α-Ga2O3 (R-3c), substitutional Sc on the Ga site; HSE; distance from the Sc atom to its nearest neighbour, O (charge 0): 2.00 Å; displacement of the Sc atom from the lattice site (charge 0): 0.04 Å
wurtzite BeO (P63mc), Sc on Be's site; DD-RSH-CAM; distance from the Sc atom to its nearest neighbour, O (charge -3): 1.96 Å; displacement of the Sc atom from the lattice site (charge -3): 0.48 Å; distance from the Sc atom to its nearest neighbour, O (charge -5): 1.98 Å; displacement of the Sc atom from the lattice site (charge -5): 0.37 Å